DFT results

WC run on BaGePd (P2₁3), (001) surface, film 13.5 angstroms in thickness finished: work function = 2.56 eV
DFT (PBEsol) run on BCaRu (P4/nmm), (101) surface, film 10.6 angstroms in thickness finished: work function = 3.91 eV
optPBE-vdW run on CaMg₂Rh (Pnma), (010) surface, film 11.7 angstroms in thickness finished: work function = 3.45 eV
DFT (PBEsol) run on Nb₆Ta₂Ti (C2/m), (001) surface, film 20.1 angstroms in thickness finished: work function = 3.97 eV
hybrid DFT (HSE06) run on Co₂Ni (I4₁/amd), (001) surface, film 15.5 angstroms in thickness (remark: doubtful: the run may have ended in a false, metastable or unconverged electronic or spin state) finished: work function = 4.24 eV
hybrid DFT (HSE06) run on Al₃NiY₃Zn₂ (P6̄2m), (101̄0) surface, film 12.0 angstroms in thickness finished: work function = 2.95 eV
DFT (r2SCAN) run on Ca3Mg3In2Ga, (10-10) film, about 14 Å thick (on the ordered crystal's own axes), with Ba for the outermost Ca finished: work function = 2.53 eV
DFT (PBEsol) run on SbScSe (P4/nmm), (110) surface, film 5.4 angstroms in thickness finished: work function = 3.60 eV
SG4 run on AsLaRu₂Si (I4mm), (100) surface, film 6.3 angstroms in thickness finished: work function = 3.89 eV
DFT (PBEsol) run on SiTi₅ (Cmmm), (100) surface, film 9.8 angstroms in thickness finished: work function = 4.07 eV
DFT (r2SCAN) run on NbCuSe2 (P63mc), (11-20) surface, 3.5 Å film finished: work function = 4.78 eV
DFT (r2SCAN) run on Ge₃LaOs (I4mm), (100) surface, film 13.2 angstroms in thickness finished: work function = 4.16 eV
HSE12s run on Hf₂S₃TaTe₃, ultrathin sheet finished: work function = 4.70 eV
TM run on NiPtY (P6̄2m), (101̄0) surface, film 17.6 angstroms in thickness finished: work function = 3.43 eV
DFT (r2SCAN) run on CoMoP₂ (P6₃/mmc), (101̄0) surface, film 14.2 angstroms in thickness finished: work function = 5.04 eV
DFT (r2SCAN) run on GeNi₃ (I4/mmm), (100) surface, film 5.4 angstroms in thickness finished: work function = 4.82 eV
hybrid DFT (HSE06) run on CoCu₃Sn₆ (P2₁/c), (001) surface, film 18.2 angstroms in thickness finished: work function = 4.29 eV
DFT (r2SCAN) run on CrRu3 (Imm2), (100) surface, 8.0 Å film (remark: doubtful: a missing or small moment may come from starting with too little spin, or none) finished: work function = 4.27 eV
DFT (r2SCAN) run on CoW (R3̄m), (112̄0) surface, film 5.4 angstroms in thickness finished: work function = 4.23 eV
DFT (PBEsol) run on ReSe₄Zr, Bi_Re defect in a sheet, site fraction 1/6 finished: work function = 5.29 eV
DFT (r2SCAN) run on Co₂Ge₂Y (P4/nmm), (100) surface, film 4.0 angstroms in thickness finished: work function = 4.14 eV
MS-PBEl run on AgAlLaY (F4̄3m), (110) surface, film 5.2 angstroms in thickness finished: work function = 2.80 eV
DFT (r2SCAN) run on Rh₃Ti₂ (I4/mmm), (001) surface, film 14.9 angstroms in thickness finished: work function = 4.23 eV
DFT (LDA) run on Pd₃Te₂ (Cmcm), (110) surface, film 7.4 angstroms in thickness (remark: doubtful) finished: work function = 4.84 eV